1. IrZrBa2O6 [Fm-3m, cubic]: r²SCAN states at Fermi level with spin-orbit coupling 0.22 per eV per atom